DFT results

1. Al₅As₃S₃ (Pmm2, No. 25), point defect S_Al, site 1a: 0 0 0: DD-RSH-CAM transition level above valence band (-1/-3) 2.28 eV, transition level below conduction band (-1/-3) 0.39 eV
2. KNaS (Pnma, No. 62), point defect Ba_K: r2SCAN with HSE06 band edges (remark: further charges may be stable) transition level above valence band (+1/0) 3.54 eV, transition level below conduction band (+1/0) 0.07 eV